Relaxed structures from a DFT study of an adatom of In on free-standing monolayer 1T-SnSe2

They can include metastable forms and reference structures, such as a clean host or a free molecule. Learned potentials proposed many of the starting structures, and made any amorphous part.

A slab (InSe72Sn36, charge +2, net moment 1 μB), relaxed in r2SCAN+rVV10:
109
Lattice="22.8928 0 0 -11.4464 19.8258 0 0 0 19" pbc="T T F"
Se 3.885 4.448 7.033
Se 15.189 4.449 7.039
Se 9.537 14.238 7.032
Se 5.713 1.098 7.125
Se 9.538 1.102 7.123
Se 13.362 1.099 7.129
Se 7.648 4.408 7.096
Se 11.428 4.408 7.099
Se 1.896 7.706 7.124
Se 5.732 7.726 7.094
Se 9.538 7.711 7.093
Se 13.343 7.726 7.099
Se 17.177 7.706 7.129
Se -3.814 11.01 7.137
Se -0.007 11.01 7.135
Se 3.812 11.017 7.119
Se 7.622 11 7.094
Se 11.453 11 7.096
Se 15.262 11.016 7.123
Se -5.728 14.327 7.136
Se -1.91 14.321 7.136
Se 1.909 14.328 7.134
Se 5.722 14.332 7.123
Se 13.353 14.331 7.125
Se -3.824 17.624 7.136
Se 0.005 17.625 7.136
Se 1.854 1.104 7.204
Se 17.22 1.106 7.209
Se -0.028 4.361 7.206
Se 19.099 4.361 7.21
Se -1.911 7.685 7.157
Se -7.655 17.637 7.155
Se 3.836 17.639 7.157
Se 7.656 17.67 7.205
Se 11.417 17.67 7.204
Se 20.982 1.104 7.343
Sn 2.066 3.398 8.575
Sn 17.008 3.398 8.582
Sn 9.537 16.339 8.575
Sn 5.771 3.311 8.674
Sn 9.537 3.307 8.695
Sn 13.303 3.311 8.679
Sn -3.829 6.639 8.739
Sn 0.011 6.639 8.735
Sn 7.639 6.616 8.677
Sn 11.435 6.616 8.68
Sn 3.843 6.65 8.673
Sn 15.231 6.65 8.679
Sn -5.726 9.927 8.709
Sn -1.91 9.926 8.723
Sn 1.907 9.926 8.704
Sn 5.722 9.914 8.691
Sn 9.537 9.903 8.677
Sn 13.352 9.915 8.695
Sn -7.623 13.213 8.707
Sn -3.814 13.221 8.716
Sn -0.005 13.221 8.715
Sn 3.804 13.212 8.704
Sn 7.609 13.174 8.672
Sn 11.465 13.174 8.673
Sn -9.522 16.499 8.734
Sn -5.715 16.518 8.722
Sn -1.91 16.519 8.716
Sn 1.896 16.517 8.722
Sn 5.703 16.498 8.734
Sn -7.602 19.824 8.734
Sn -3.807 19.822 8.707
Sn -0.012 19.822 8.709
Sn 3.783 19.823 8.738
Sn -1.909 3.345 8.843
Sn -11.414 19.808 8.839
Sn 7.596 19.808 8.842
Se 5.721 5.509 10.246
Se 9.536 12.118 10.246
Se 3.807 2.242 10.254
Se 7.628 2.206 10.279
Se 11.444 2.205 10.282
Se 15.267 2.241 10.26
Se 1.936 5.485 10.254
Se 9.536 5.512 10.264
Se 13.352 5.509 10.251
Se 17.139 5.485 10.26
Se -3.822 8.819 10.307
Se 0.005 8.819 10.304
Se 3.815 8.813 10.276
Se 7.631 8.813 10.262
Se 11.442 8.813 10.264
Se 15.259 8.814 10.282
Se -5.725 12.118 10.293
Se -1.909 12.119 10.299
Se 1.906 12.117 10.29
Se 5.722 12.117 10.276
Se 13.351 12.118 10.279
Se -7.631 15.415 10.304
Se -3.817 15.421 10.299
Se -0.003 15.421 10.299
Se 3.812 15.413 10.303
Se 7.665 15.408 10.253
Se 11.409 15.409 10.254
Se -9.518 18.713 10.348
Se -5.718 18.729 10.304
Se -1.91 18.726 10.293
Se 1.898 18.727 10.306
Se -1.908 5.535 10.351
Se 5.7 18.712 10.351
Se 0.031 2.223 10.461
Se 19.045 2.222 10.465
Se 9.538 18.689 10.461
In 20.986 1.102 11.968

A slab (InSe72Sn36, charge +2, net moment 1 μB), relaxed in r2SCAN+rVV10:
109
Lattice="22.8928 0 0 -11.4464 19.8258 0 0 0 19" pbc="T T F"
Se 1.953 1.126 7.099
Se 5.772 1.127 7.09
Se 9.552 1.104 7.136
Se 13.341 1.104 7.131
Se 17.122 1.127 7.081
Se 20.946 1.126 7.094
Se 3.863 4.435 7.088
Se 7.662 4.424 7.116
Se 11.446 4.412 7.131
Se 15.232 4.425 7.11
Se 19.033 4.436 7.082
Se -1.901 7.705 7.148
Se 1.904 7.704 7.149
Se 5.733 7.721 7.134
Se 9.544 7.708 7.133
Se 13.35 7.709 7.131
Se 17.162 7.722 7.133
Se 7.628 11.002 7.135
Se 11.448 10.981 7.116
Se 15.268 11.004 7.137
Se 5.728 14.326 7.148
Se 9.539 14.265 7.088
Se 13.358 14.265 7.091
Se 3.824 17.621 7.147
Se 11.449 17.574 7.099
Se 0.003 4.361 7.174
Se -3.813 11.017 7.158
Se 0.001 11.015 7.165
Se 3.816 11.016 7.155
Se -5.725 14.328 7.155
Se -1.908 14.32 7.167
Se 1.909 14.319 7.164
Se -7.669 17.646 7.181
Se -3.823 17.622 7.155
Se 0 17.621 7.157
Se 7.673 17.645 7.172
Sn 0.001 0.001 8.509
Sn 18.971 0.063 8.645
Sn 20.879 3.367 8.647
Sn 7.671 0.002 8.714
Sn 11.448 -0.001 8.727
Sn 15.225 0.002 8.706
Sn 3.923 0.063 8.655
Sn 5.785 3.34 8.681
Sn 9.557 3.311 8.715
Sn 13.337 3.311 8.71
Sn 17.11 3.34 8.673
Sn 2.016 3.365 8.653
Sn -3.835 6.642 8.707
Sn 0.001 6.634 8.735
Sn 3.837 6.641 8.71
Sn 7.647 6.621 8.714
Sn 11.448 6.609 8.721
Sn 15.249 6.621 8.711
Sn -5.721 9.914 8.728
Sn -1.906 9.923 8.739
Sn 1.908 9.923 8.739
Sn 5.724 9.914 8.727
Sn 9.537 9.895 8.715
Sn 13.359 9.895 8.714
Sn 11.448 13.148 8.682
Sn -7.612 13.184 8.715
Sn -3.806 13.214 8.743
Sn 3.808 13.214 8.738
Sn 7.615 13.184 8.71
Sn 9.541 16.4 8.651
Sn 13.356 16.398 8.656
Sn -5.7 16.51 8.743
Sn -1.899 16.517 8.743
Sn 1.901 16.517 8.738
Sn 5.703 16.51 8.734
Sn 0.001 13.218 8.75
Se 0 2.187 10.248
Se 19.064 2.212 10.245
Se 9.553 18.735 10.247
Se 3.831 2.212 10.253
Se 7.631 2.207 10.284
Se 11.449 2.204 10.301
Se 15.266 2.206 10.276
Se -1.919 5.488 10.279
Se 1.921 5.489 10.282
Se 5.725 5.505 10.282
Se 9.539 5.507 10.298
Se 13.358 5.506 10.295
Se 17.17 5.504 10.277
Se -3.813 8.808 10.31
Se 0.001 8.808 10.321
Se 3.816 8.81 10.31
Se 7.632 8.812 10.303
Se 11.448 8.814 10.297
Se 15.263 8.811 10.302
Se -5.723 12.117 10.314
Se -1.907 12.115 10.327
Se 1.911 12.116 10.325
Se 5.726 12.118 10.31
Se 9.542 12.117 10.282
Se 13.352 12.116 10.284
Se -7.653 15.419 10.288
Se -3.817 15.422 10.327
Se 0.003 15.422 10.327
Se 3.821 15.423 10.321
Se 7.654 15.421 10.281
Se 11.447 15.405 10.253
Se -9.552 18.733 10.252
Se -5.732 18.746 10.287
Se -1.907 18.726 10.313
Se 1.913 18.726 10.309
Se 5.735 18.746 10.278
In 0 0.002 11.919

A slab (InSe72Sn36, net moment 1 μB), relaxed in r2SCAN+rVV10:
109
Lattice="22.8928 0 0 -11.4464 19.8258 0 0 0 19" pbc="T T F"
Se 1.905 1.092 6.926
Se 5.728 1.097 6.92
Se 9.542 1.087 6.922
Se 13.355 1.097 6.919
Se 17.179 1.092 6.923
Se -0.007 4.403 6.927
Se 3.854 4.425 6.884
Se 7.633 4.408 6.905
Se 11.449 4.408 6.904
Se 15.228 4.426 6.88
Se 19.091 4.404 6.923
Se -1.904 7.694 6.932
Se 1.908 7.712 6.922
Se 5.729 7.708 6.906
Se 9.541 7.709 6.903
Se 13.354 7.708 6.904
Se 17.175 7.712 6.919
Se -3.818 11.019 6.934
Se 0.009 11.019 6.935
Se 3.807 11.02 6.924
Se 7.636 11.011 6.906
Se 11.446 11.012 6.904
Se 15.277 11.019 6.921
Se -5.717 14.31 6.933
Se -1.904 14.317 6.94
Se 1.909 14.31 6.935
Se 5.723 14.318 6.922
Se 9.541 14.276 6.883
Se 13.361 14.317 6.919
Se -7.639 17.629 6.93
Se -3.803 17.623 6.934
Se -0.004 17.624 6.934
Se 3.833 17.629 6.932
Se 7.631 17.632 6.926
Se 11.455 17.631 6.925
Se 20.988 1.1 6.953
Sn 1.974 3.34 8.447
Sn 17.108 3.341 8.441
Sn 9.542 16.447 8.445
Sn 3.833 -0.002 8.503
Sn 15.25 -0.001 8.504
Sn -1.906 3.325 8.49
Sn 5.746 3.306 8.484
Sn 9.541 3.303 8.492
Sn 13.338 3.306 8.482
Sn -3.819 6.62 8.504
Sn 0.009 6.62 8.506
Sn 3.83 6.623 8.485
Sn 7.638 6.61 8.483
Sn 11.446 6.61 8.482
Sn 15.253 6.623 8.481
Sn -5.721 9.917 8.504
Sn -1.905 9.916 8.514
Sn 1.911 9.917 8.506
Sn 5.725 9.912 8.494
Sn 9.541 9.907 8.483
Sn 13.357 9.912 8.491
Sn -7.623 13.213 8.504
Sn -3.811 13.217 8.517
Sn 0.002 13.217 8.518
Sn 3.815 13.214 8.506
Sn 7.627 13.198 8.485
Sn 11.457 13.198 8.483
Sn -9.527 16.508 8.503
Sn -5.716 16.518 8.512
Sn -1.904 16.519 8.517
Sn 1.908 16.519 8.514
Sn 5.719 16.509 8.506
Sn -11.425 19.813 8.491
Sn -3.808 19.822 8.504
Sn -0.002 19.823 8.505
Sn 7.613 19.815 8.49
Se -0.003 2.198 10.091
Se 3.828 2.209 10.063
Se 7.626 2.202 10.075
Se 11.458 2.202 10.074
Se 15.256 2.211 10.061
Se 19.083 2.2 10.088
Se -1.906 5.498 10.08
Se 1.921 5.51 10.064
Se 5.727 5.506 10.058
Se 9.541 5.518 10.064
Se 13.357 5.507 10.056
Se 17.16 5.51 10.06
Se -3.825 8.801 10.089
Se 0.013 8.802 10.09
Se 3.813 8.804 10.077
Se 7.643 8.805 10.065
Se 11.439 8.805 10.064
Se 15.269 8.803 10.074
Se -5.723 12.113 10.088
Se -1.905 12.121 10.096
Se 1.913 12.113 10.089
Se 5.73 12.123 10.077
Se 9.543 12.114 10.058
Se 13.353 12.122 10.074
Se -7.641 15.413 10.088
Se -3.807 15.416 10.095
Se -0.003 15.416 10.096
Se 3.832 15.414 10.09
Se 7.636 15.408 10.063
Se 11.448 15.408 10.062
Se -9.542 18.727 10.079
Se -5.722 18.737 10.088
Se -1.904 18.726 10.088
Se 1.913 18.739 10.089
Se 5.734 18.729 10.08
Se 9.541 18.73 10.09
In 20.986 1.101 12.12

A slab (InSe72Sn36, net moment 1 μB), relaxed in r2SCAN+rVV10:
109
Lattice="22.8928 0 0 -11.4464 19.8258 0 0 0 19" pbc="T T F"
Se 1.905 1.092 6.923
Se 5.727 1.099 6.919
Se 9.541 1.09 6.922
Se 13.354 1.099 6.919
Se 17.177 1.092 6.923
Se 20.987 1.1 6.949
Se -0.008 4.404 6.923
Se 3.855 4.426 6.884
Se 7.634 4.409 6.909
Se 11.447 4.41 6.91
Se 15.226 4.427 6.885
Se 19.089 4.404 6.923
Se -1.906 7.694 6.928
Se 1.909 7.711 6.919
Se 5.73 7.707 6.909
Se 9.541 7.709 6.91
Se 13.352 7.708 6.91
Se 17.172 7.712 6.92
Se -3.819 11.018 6.93
Se 0.008 11.018 6.93
Se 3.808 11.019 6.921
Se 7.637 11.01 6.909
Se 11.445 11.01 6.91
Se 15.273 11.019 6.923
Se -5.72 14.31 6.93
Se -1.906 14.317 6.934
Se 1.908 14.31 6.929
Se 5.723 14.317 6.919
Se 9.541 14.274 6.884
Se 13.359 14.317 6.92
Se -7.642 17.629 6.928
Se -3.806 17.624 6.93
Se -0.005 17.624 6.929
Se 3.831 17.63 6.928
Se 7.629 17.63 6.923
Se 11.453 17.63 6.923
Sn 1.974 3.34 8.444
Sn 17.107 3.34 8.444
Sn 9.541 16.446 8.444
Sn 15.249 -0.002 8.502
Sn -1.906 3.326 8.487
Sn 5.745 3.306 8.486
Sn 9.541 3.303 8.496
Sn 13.336 3.306 8.486
Sn -3.82 6.621 8.503
Sn 0.009 6.621 8.502
Sn 3.83 6.623 8.485
Sn 7.637 6.61 8.489
Sn 11.444 6.61 8.49
Sn 15.252 6.623 8.487
Sn -5.722 9.917 8.504
Sn -1.906 9.916 8.509
Sn 1.91 9.917 8.503
Sn 5.725 9.912 8.496
Sn 9.541 9.907 8.49
Sn 13.356 9.912 8.497
Sn -7.625 13.213 8.504
Sn -3.812 13.217 8.511
Sn 0.001 13.217 8.511
Sn 3.813 13.213 8.502
Sn 7.626 13.198 8.485
Sn 11.456 13.198 8.486
Sn -9.528 16.508 8.502
Sn -5.717 16.518 8.509
Sn -1.906 16.519 8.511
Sn 1.906 16.518 8.508
Sn 5.717 16.508 8.501
Sn -11.425 19.813 8.487
Sn -7.614 19.824 8.502
Sn -3.809 19.822 8.503
Sn -0.003 19.822 8.503
Sn 7.613 19.813 8.487
Se -0.003 2.198 10.086
Se 3.826 2.208 10.062
Se 7.624 2.2 10.076
Se 11.457 2.2 10.077
Se 15.255 2.208 10.062
Se 19.085 2.198 10.086
Se -1.906 5.498 10.077
Se 1.92 5.51 10.062
Se 5.725 5.506 10.062
Se 9.54 5.516 10.071
Se 13.356 5.506 10.062
Se 17.162 5.51 10.062
Se -3.824 8.802 10.087
Se 0.012 8.803 10.086
Se 3.812 8.804 10.076
Se 7.641 8.805 10.071
Se 11.439 8.805 10.071
Se 15.27 8.804 10.077
Se -5.722 12.114 10.086
Se -1.905 12.122 10.09
Se 1.911 12.114 10.084
Se 5.728 12.123 10.076
Se 9.54 12.115 10.062
Se 13.353 12.123 10.077
Se -7.641 15.414 10.086
Se -3.807 15.416 10.09
Se -0.004 15.416 10.09
Se 3.829 15.414 10.085
Se 7.634 15.408 10.062
Se 11.447 15.409 10.062
Se -9.544 18.727 10.077
Se -5.723 18.736 10.086
Se -1.906 18.724 10.085
Se 1.911 18.736 10.086
Se 5.732 18.727 10.077
Se 9.541 18.73 10.086
In 20.987 1.101 12.116

A slab (InSe72Sn36, net moment 1 μB), relaxed in r2SCAN+rVV10:
109
Lattice="22.8928 0 0 -11.4464 19.8258 0 0 0 19" pbc="T T F"
Se 1.947 1.123 6.881
Se 5.737 1.123 6.896
Se 9.555 1.114 6.924
Se 13.342 1.111 6.927
Se 17.157 1.118 6.905
Se 20.943 1.122 6.886
Se 0 4.389 6.925
Se 3.842 4.41 6.898
Se 7.648 4.418 6.927
Se 11.446 4.404 6.937
Se 15.245 4.414 6.921
Se 19.053 4.405 6.894
Se -1.898 7.711 6.907
Se 1.903 7.712 6.915
Se 5.741 7.721 6.932
Se 9.534 7.716 6.943
Se 13.355 7.715 6.936
Se 17.152 7.718 6.916
Se -3.819 11.013 6.911
Se 0.004 11.005 6.911
Se 3.824 11.014 6.928
Se 7.633 11 6.941
Se 11.443 10.999 6.935
Se 15.257 10.999 6.923
Se -5.72 14.326 6.912
Se -1.915 14.325 6.91
Se 1.922 14.325 6.92
Se 5.721 14.326 6.934
Se 9.547 14.297 6.917
Se 13.339 14.297 6.905
Se -7.645 17.63 6.928
Se -3.817 17.616 6.912
Se 0.004 17.628 6.921
Se 3.823 17.614 6.927
Se 7.644 17.628 6.946
Se 11.443 17.574 6.892
Sn 0 0.001 8.372
Sn 3.86 0.025 8.458
Sn 7.646 0.001 8.491
Sn 11.447 0 8.505
Sn 15.248 0.001 8.502
Sn 19.034 0.027 8.471
Sn 1.953 3.33 8.454
Sn 5.75 3.32 8.488
Sn 9.546 3.308 8.514
Sn 13.347 3.308 8.512
Sn 17.143 3.321 8.487
Sn 20.941 3.33 8.459
Sn -3.823 6.621 8.485
Sn 0 6.621 8.49
Sn 3.823 6.621 8.498
Sn 7.636 6.614 8.518
Sn 11.447 6.61 8.524
Sn 15.256 6.615 8.507
Sn -5.722 9.914 8.496
Sn -1.907 9.917 8.485
Sn 1.908 9.917 8.495
Sn 5.723 9.914 8.517
Sn 9.537 9.907 8.525
Sn 13.356 9.907 8.515
Sn -7.624 13.205 8.495
Sn -3.811 13.215 8.486
Sn 0.001 13.218 8.49
Sn 3.813 13.216 8.505
Sn 7.624 13.205 8.516
Sn 11.447 13.188 8.503
Sn -5.711 16.515 8.492
Sn -1.904 16.521 8.491
Sn 1.906 16.521 8.5
Sn 5.714 16.517 8.514
Sn 9.539 16.471 8.478
Sn 13.355 16.471 8.466
Se 0.001 2.207 10.038
Se 3.812 2.201 10.05
Se -9.535 18.725 10.041
Se 7.626 2.209 10.079
Se 11.447 2.199 10.09
Se 15.267 2.214 10.081
Se 19.08 2.207 10.055
Se -1.9 5.494 10.059
Se 1.897 5.489 10.063
Se 5.726 5.498 10.082
Se 9.529 5.5 10.099
Se 13.367 5.502 10.094
Se 17.167 5.503 10.073
Se -3.81 8.821 10.069
Se -0.003 8.811 10.069
Se 3.807 8.82 10.084
Se 7.626 8.812 10.1
Se 11.45 8.822 10.102
Se 15.271 8.814 10.085
Se -5.709 12.114 10.073
Se -1.915 12.111 10.066
Se 1.909 12.112 10.076
Se 5.71 12.114 10.094
Se 9.55 12.115 10.096
Se 13.351 12.115 10.085
Se -7.637 15.435 10.066
Se -3.815 15.419 10.069
Se -0.003 15.427 10.073
Se 3.812 15.421 10.086
Se 7.641 15.436 10.086
Se 11.452 15.424 10.065
Se -5.74 18.725 10.061
Se -1.904 18.716 10.077
Se 1.9 18.717 10.084
Se 5.74 18.73 10.078
Se 9.539 18.727 10.052
In 0.004 0.009 12.119

A slab (InSe72Sn36, net moment 1 μB), relaxed in r2SCAN+rVV10:
109
Lattice="22.8928 0 0 -11.4464 19.8258 0 0 0 19" pbc="T T F"
Se 1.916 1.119 6.877
Se 5.759 1.117 6.892
Se 9.539 1.104 6.922
Se 13.355 1.104 6.923
Se 17.133 1.118 6.895
Se 20.975 1.12 6.878
Se -0.001 4.376 6.917
Se 3.84 4.417 6.886
Se 7.646 4.401 6.903
Se 11.447 4.405 6.916
Se 15.247 4.402 6.907
Se 19.052 4.418 6.891
Se -1.917 7.712 6.909
Se 1.915 7.712 6.906
Se 5.72 7.717 6.901
Se 9.549 7.711 6.904
Se 13.345 7.711 6.907
Se 17.172 7.717 6.908
Se -3.815 11.008 6.915
Se -0.001 11.017 6.917
Se 3.814 11.008 6.91
Se 7.629 11.011 6.903
Se 11.447 10.991 6.896
Se 15.264 11.01 6.908
Se -5.731 14.327 6.917
Se -1.9 14.326 6.924
Se 1.898 14.326 6.923
Se 5.73 14.328 6.914
Se 9.528 14.3 6.885
Se 13.365 14.299 6.887
Se -7.642 17.615 6.923
Se -3.815 17.625 6.925
Se 0 17.615 6.93
Se 3.814 17.626 6.925
Se 7.641 17.616 6.923
Se 11.446 17.598 6.885
Sn 0 0.003 8.372
Sn 3.862 0.027 8.453
Sn 7.646 0.001 8.496
Sn 11.446 0 8.509
Sn 15.246 0.001 8.499
Sn 19.03 0.028 8.455
Sn 1.954 3.33 8.451
Sn 5.749 3.319 8.475
Sn 9.546 3.307 8.496
Sn 13.346 3.307 8.498
Sn 17.143 3.319 8.48
Sn 20.938 3.33 8.454
Sn -3.824 6.621 8.484
Sn 0 6.616 8.487
Sn 3.823 6.621 8.478
Sn 7.636 6.613 8.483
Sn 11.446 6.609 8.49
Sn 15.255 6.614 8.489
Sn -5.723 9.913 8.489
Sn -1.907 9.915 8.492
Sn 1.907 9.915 8.488
Sn 5.722 9.913 8.484
Sn 9.537 9.906 8.48
Sn 13.355 9.906 8.483
Sn -7.624 13.204 8.486
Sn -3.813 13.216 8.498
Sn 0 13.217 8.501
Sn 3.812 13.216 8.494
Sn 7.623 13.203 8.482
Sn 11.446 13.188 8.47
Sn -5.713 16.518 8.5
Sn -1.905 16.519 8.507
Sn 1.904 16.519 8.507
Sn 5.713 16.518 8.499
Sn 9.536 16.469 8.453
Sn 13.356 16.469 8.454
Se 0 2.183 10.031
Se 3.817 2.221 10.047
Se 11.446 15.431 10.044
Se -9.563 18.73 10.031
Se 9.562 18.729 10.032
Se 7.628 2.205 10.067
Se 11.445 2.215 10.083
Se 15.264 2.205 10.071
Se 19.076 2.22 10.05
Se -1.922 5.492 10.058
Se 1.923 5.492 10.055
Se 5.714 5.505 10.057
Se 9.545 5.508 10.069
Se 13.345 5.507 10.072
Se 17.178 5.505 10.063
Se -3.815 8.81 10.068
Se 0.001 8.816 10.07
Se 3.815 8.81 10.063
Se 7.631 8.822 10.063
Se 11.445 8.814 10.062
Se 15.26 8.822 10.068
Se -5.733 12.112 10.072
Se -1.901 12.109 10.077
Se 1.902 12.108 10.074
Se 5.733 12.111 10.068
Se 9.531 12.111 10.057
Se 13.36 12.112 10.059
Se -7.644 15.421 10.061
Se -3.819 15.427 10.083
Se 0 15.416 10.085
Se 3.819 15.426 10.081
Se 7.643 15.42 10.059
Se -5.721 18.728 10.066
Se -1.919 18.72 10.086
Se 1.918 18.72 10.087
Se 5.721 18.727 10.067
In 11.446 19.804 12.123

A slab (InSe72Sn36, charge +1), relaxed in r2SCAN+rVV10:
109
Lattice="22.8928 0 0 -11.4464 19.8258 0 0 0 19" pbc="T T F"
Se 1.899 1.11 6.911
Se 5.723 1.103 6.903
Se 9.538 1.104 6.906
Se 13.352 1.103 6.901
Se 17.177 1.11 6.909
Se 20.985 1.103 6.934
Se 0.003 4.396 6.91
Se 3.845 4.423 6.871
Se 7.639 4.409 6.898
Se 11.437 4.409 6.898
Se 15.232 4.424 6.871
Se 19.074 4.396 6.91
Se -1.908 7.703 6.908
Se 1.909 7.711 6.901
Se 5.729 7.716 6.897
Se 9.538 7.711 6.899
Se 13.347 7.717 6.898
Se 17.168 7.711 6.901
Se -3.816 11.014 6.908
Se -0.001 11.013 6.907
Se 3.816 11.014 6.903
Se 7.629 11.006 6.896
Se 11.448 11.006 6.897
Se 15.26 11.015 6.905
Se -5.725 14.321 6.908
Se -1.909 14.32 6.909
Se 1.908 14.321 6.906
Se 5.723 14.318 6.899
Se 9.539 14.285 6.869
Se 13.354 14.319 6.901
Se -7.638 17.628 6.91
Se -3.818 17.625 6.909
Se 0.001 17.625 6.907
Se 3.822 17.628 6.906
Se 7.641 17.627 6.908
Se 11.436 17.627 6.91
Sn 1.973 3.343 8.43
Sn 17.105 3.343 8.43
Sn 9.538 16.447 8.428
Sn 3.831 -0.001 8.484
Sn 7.636 -0.001 8.485
Sn 11.441 -0.001 8.483
Sn 15.245 -0.001 8.481
Sn -1.908 3.327 8.473
Sn 5.744 3.309 8.473
Sn 9.538 3.306 8.484
Sn 13.333 3.309 8.471
Sn -3.822 6.624 8.482
Sn 0.006 6.625 8.482
Sn 3.829 6.626 8.471
Sn 7.635 6.612 8.479
Sn 11.441 6.612 8.479
Sn 15.248 6.626 8.471
Sn -5.725 9.919 8.483
Sn -1.908 9.92 8.485
Sn 1.908 9.919 8.482
Sn 5.724 9.913 8.481
Sn 9.538 9.908 8.478
Sn 13.353 9.913 8.483
Sn -7.627 13.214 8.483
Sn -3.814 13.219 8.487
Sn -0.002 13.219 8.485
Sn 3.811 13.214 8.48
Sn 7.623 13.198 8.469
Sn 11.453 13.198 8.471
Sn -9.529 16.509 8.483
Sn -5.718 16.519 8.487
Sn -1.908 16.521 8.487
Sn 1.902 16.519 8.484
Sn 5.713 16.509 8.479
Sn -11.428 19.816 8.474
Sn 7.612 19.816 8.472
Se 3.81 2.214 10.044
Se 15.267 2.214 10.043
Se 1.914 5.499 10.043
Se 17.162 5.499 10.043
Se 9.538 12.119 10.049
Se 7.642 15.42 10.041
Se 11.434 15.42 10.043
Se 0.004 2.207 10.071
Se 7.629 2.203 10.062
Se 11.448 2.203 10.061
Se 19.072 2.206 10.069
Se -1.908 5.5 10.059
Se 5.721 5.507 10.05
Se 9.538 5.508 10.059
Se 13.356 5.507 10.05
Se -3.816 8.81 10.064
Se 0 8.81 10.063
Se 3.814 8.812 10.059
Se 7.631 8.813 10.058
Se 11.446 8.813 10.059
Se 15.263 8.812 10.06
Se -5.723 12.117 10.064
Se -1.908 12.116 10.065
Se 1.907 12.117 10.062
Se 5.723 12.119 10.058
Se 13.353 12.119 10.06
Se -7.634 15.422 10.064
Se -3.816 15.421 10.066
Se 0.001 15.421 10.065
Se 3.817 15.422 10.061
Se -9.546 18.729 10.06
Se -5.725 18.726 10.065
Se -1.907 18.724 10.064
Se 1.91 18.726 10.063
Se 5.73 18.729 10.057
Se 9.538 18.719 10.069
In 20.985 1.101 12.131

A slab (InSe72Sn36, charge +1), relaxed in r2SCAN+rVV10:
109
Lattice="22.8928 0 0 -11.4464 19.8258 0 0 0 19" pbc="T T F"
Se 5.742 1.114 6.846
Se 13.353 14.298 6.845
Se 1.925 1.114 6.853
Se 9.545 1.103 6.86
Se 13.352 1.103 6.865
Se 17.152 1.113 6.856
Se 20.965 1.114 6.859
Se -0.001 4.388 6.891
Se 3.834 4.417 6.85
Se 7.643 4.413 6.854
Se 11.448 4.408 6.859
Se 15.252 4.412 6.859
Se 19.059 4.416 6.856
Se -1.905 7.705 6.874
Se 1.906 7.706 6.874
Se 5.726 7.714 6.864
Se 9.54 7.71 6.859
Se 13.354 7.709 6.858
Se 17.168 7.712 6.864
Se -3.814 11.013 6.867
Se 0.002 11.013 6.873
Se 3.816 11.015 6.873
Se 7.629 11.011 6.864
Se 11.446 11.002 6.853
Se 15.264 11.009 6.859
Se -5.725 14.322 6.864
Se -1.907 14.319 6.868
Se 1.911 14.32 6.874
Se 5.727 14.323 6.875
Se 9.538 14.298 6.851
Se -7.647 17.633 6.881
Se -3.818 17.624 6.865
Se 0.003 17.624 6.869
Se 3.822 17.625 6.875
Se 7.647 17.633 6.892
Se 11.445 17.602 6.853
Sn 0.001 0 8.354
Sn 3.862 0.025 8.416
Sn 7.648 0.002 8.436
Sn 11.447 0 8.444
Sn 15.246 0.002 8.447
Sn 19.032 0.025 8.427
Sn 1.953 3.332 8.422
Sn 5.751 3.321 8.428
Sn 9.547 3.308 8.437
Sn 13.347 3.308 8.441
Sn 17.143 3.321 8.437
Sn 20.942 3.332 8.426
Sn -3.824 6.623 8.446
Sn 3.825 6.623 8.444
Sn 7.638 6.614 8.439
Sn 11.447 6.609 8.439
Sn 15.256 6.614 8.44
Sn -5.722 9.913 8.442
Sn -1.907 9.918 8.449
Sn 5.724 9.913 8.447
Sn 9.538 9.905 8.438
Sn 13.356 9.905 8.436
Sn -7.623 13.203 8.435
Sn -3.811 13.216 8.443
Sn 0.001 13.218 8.45
Sn 7.624 13.203 8.444
Sn 11.447 13.186 8.428
Sn -5.711 16.516 8.445
Sn -1.903 16.52 8.444
Sn 9.538 16.47 8.423
Sn 13.356 16.47 8.416
Sn 0.001 6.622 8.456
Sn 1.908 9.918 8.451
Sn 3.812 13.215 8.452
Sn 1.905 16.52 8.451
Sn 5.713 16.515 8.458
Se 0.002 2.186 10.003
Se 3.82 2.203 10.005
Se 7.631 2.203 10.013
Se 11.446 2.203 10.021
Se 15.261 2.205 10.021
Se 19.076 2.205 10.013
Se -1.911 5.5 10.024
Se 1.913 5.499 10.021
Se 5.725 5.506 10.016
Se 9.539 5.507 10.017
Se 13.354 5.508 10.019
Se 17.169 5.508 10.02
Se -3.815 8.814 10.026
Se 0 8.813 10.033
Se 3.816 8.812 10.028
Se 7.632 8.811 10.021
Se 11.448 8.813 10.016
Se 15.262 8.813 10.019
Se -5.723 12.118 10.02
Se -1.908 12.118 10.027
Se 1.907 12.117 10.031
Se 5.724 12.116 10.028
Se 9.542 12.116 10.016
Se 13.355 12.116 10.012
Se -7.638 15.421 10.012
Se -3.816 15.421 10.024
Se -0.001 15.421 10.028
Se 3.815 15.42 10.034
Se 7.642 15.421 10.022
Se 11.449 15.417 10.005
Se -9.55 18.732 9.997
Se -5.728 18.731 10.012
Se -1.909 18.724 10.022
Se 1.907 18.724 10.028
Se 5.729 18.732 10.025
Se 9.555 18.732 10.004
In 0.006 -0.002 12.155
